SevenNet-0 (machine-learned potential) run on Ta2AgAl3 (P63/mmc) finished: elastic stiffness constant C44 = 26.30 GPa, VRH Poisson's ratio = 0.356, longitudinal wave velocity of the polycrystalline aggregate = 4.569 km/s, S-wave velocity of the polycrystalline material = 2.160 km/s, Debye temperature from elastic constants = 286.1 K
r2SCAN meta-GGA run on PtNb2S6, neutral vacant Nb site in a sheet, 27 atoms/cell finished: WF = 5.17 eV
HSE06 hybrid DFT run on Al4PAs3 (No. 156) finished: volume = 22.3 Å3/atom
HSE06 hybrid DFT run on YIn6, thin (100)-oriented layer, thickness: approx. 10 Å finished: theoretical electronic band gap = 0.00 eV
r2SCAN+rVV10 run on Ruddlesden–Popper Ca3Mn2O7 (No. 36), Al-on-Mn substitution, doped with 12.5% aluminum (remark: not the ground state) finished: net spin magnetic moment per cell = 20 Bohr magnetons, highest spin magnetic moment among all atomic sites = 2.566 Bohr magnetons
r2SCAN meta-GGA run on GdCuIn (P-62m), (10-10) surface, 12.8 Å film finished: WF = 3.21 eV
r2SCAN meta-GGA run on BaPd5 (No. 191), Au-on-Pd substitution (8-fold site), 1 out of 30 finished: energy of substitution = -0.44 eV
HSE06 hybrid DFT run on ThSi2-type yttrium disilicide(110) surface, t_film = 8.3 Å finished: mean density of states in a window of roughly ±0.2 eV centred on EF = 0.363 states/eV per atom
DFT (PBEsol) run on TlMo2O2Cl7 (P-1), neutral O vacancy (site 1 of 2), 24-atom cell (remark: doubtful) finished: net spin magnetic moment per cell = 6 Bohr magnetons
GW (G0W0@r2SCAN) run on TiO2 (I4/m) finished: theoretical largest spacing between adjacent energy levels near the Fermi level = 3.274 eV, theoretical energy gap between occupied and unoccupied states = 3.274 eV; vs experimental value: TiO2 (phase not stated): band gap = 3.0 eV (bulk)
HSE06 hybrid DFT run on CaPd2GaGe (P4/nmm), (100) surface, 8.3 Å film finished: mean density of states in a window of roughly ±0.2 eV centred on EF = 0.402 states/eV per atom
HSEsol run on TaCo3(10-10) surface (No. 194), t_film = 8.8 Å finished: WF = 4.73 eV
HSE06 hybrid DFT run on Ag6Cu5Al (No. 38), neutral vacant Ag site (next to 8 Ag, 2 Al and 2 Cu), 36-atom cell, chemical potentials of the pure elements (remark: doubtful: it includes the strain energy of another functional's geometry) finished: formation energy E_f = 0.45 eV
PET-OMat-S (machine-learned potential) run on Mn2Au3Al (No. 99), Cd-on-Au substitution (next to 4 Al, 1 Au and 5 Mn), 1 out of 12 finished: energy of substitution = 1.02 eV
r2SCAN meta-GGA run on RuRh3(0001) surface (No. 194), t_film = 4.3 Å finished: average nearest-neighbor distance = 2.552 Å, z_max − z_min of the slab's atomic positions = 2.108 Å, minimum atomic pair distance r_min = 2.552 Å
mBEEF run on Y4GeSnSe2 (No. 119), neutral Se antisite on the Ge site, 32-atom cell, chemical potentials of the pure elements (remark: doubtful: it includes the strain energy of another functional's geometry) finished: formation energy E_f = -2.20 eV
r2SCAN+rVV10 run on Ta2MoSe4Te2 (No. 156), neutral vacant Ta site (site 1 of 2), 36 atoms/cell finished: average outward movement of the atoms coordinating the defect site = 0.060 Å, maximum host-atom displacement Δr_max = 0.113 Å
PET-OMat-S (machine-learned potential) run on Sc6AgTe2 (P-62m), (10-10) surface, 13.5 Å film finished: surface energy per unit area = 0.79 J m⁻²
r2SCAN+SOC run on Ti4AgZn(110) surface (No. 123), t_film = 4.2 Å finished: mean density of states in a window of roughly ±0.2 eV centred on EF = 1.361 states/eV per atom
r2SCAN meta-GGA run on LaMn2SiN (No. 63), Fe-on-Mn substitution, 1 out of 12 (remark: not the ground state) finished: mean density of states in a window of roughly ±0.4 eV centred on EF = 0.657 states/eV per atom, spin polarization around the Fermi energy = 11.91 %, net spin magnetic moment per cell = 27 Bohr magnetons, highest spin magnetic moment among all atomic sites = 2.586 Bohr magnetons
r2SCAN meta-GGA run on Sc3GaO (No. 63) finished: mean density of states in a window of roughly ±0.4 eV centred on EF = 0.630 states/eV per atom, GH = 75.94 GPa, VRH Young's modulus = 184.4 GPa, VRH Poisson's ratio = 0.214, longitudinal wave velocity of the polycrystalline aggregate = 6.888 km/s, S-wave velocity of the polycrystalline material = 4.155 km/s
DFT (PBEsol) run on AgAl (No. 11), neutral Ne interstitial, 32 atoms/cell finished: mean density of states in a window of roughly ±0.4 eV centred on EF = 0.232 states/eV per atom
SevenNet-0 (machine-learned potential) run on NiAu2Zn3 (No. 123) (remark: doubtful: it relaxed to a cell whose proportions differ from the given one's by over 8%) finished: volume = 14.8 Å3/atom
DFT (PBEsol) run on NaBaNb2O6 (P4/mmm) finished: volume = 12.9 Å3/atom
r2SCAN meta-GGA run on HfZr3Al2C2 (No. 156), F-on-C substitution (next to 6 Zr), 1 out of 8 finished: mean density of states in a window of roughly ±0.4 eV centred on EF = 0.385 states/eV per atom
DFT (PBEsol) run on Ba2La2ZnW2O12 (No. 148), neutral La self-interstitial, 38 atoms/cell finished: net spin magnetic moment per cell = 1 Bohr magnetons, highest spin magnetic moment among all atomic sites = 0.203 Bohr magnetons
r2SCAN+D3(BJ) run on SnPt3S3Se5 (No. 6), neutral vacant S site (next to 1 Pt and 2 Sn), 24-atom cell, chemical potentials of the pure elements finished: formation energy E_f = 1.84 eV
HSE06 hybrid DFT run on Hf3NbAl2 (P-3m1), (10-10) surface, 8.3 Å film (remark: doubtful: it includes the strain energy of another functional's geometry) finished: surface energy per unit area = 2.23 J m⁻²
r2SCAN meta-GGA run on Ca4IrO6 (No. 167), Sn-on-Ir substitution, 1 out of 4 finished: net spin magnetic moment per cell = 3 Bohr magnetons, highest spin magnetic moment among all atomic sites = 0.573 Bohr magnetons
HSE06 hybrid DFT run on ZrTiMn4(10-10) surface (No. 164), t_film = 12.4 Å finished: mean density of states in a window of roughly ±0.2 eV centred on EF = 0.598 states/eV per atom
MACE-MPA-0+D3(BJ) (machine-learned potential) run on Mo2S2SeTe (No. 8) finished: lowest Γ-point phonon frequency excluding acoustic modes (imaginary reported as negative) = 20.71 cm^-1
HSE06 hybrid DFT run on NaVF4 (No. 14) finished: formation enthalpy = -3.26 eV atom⁻¹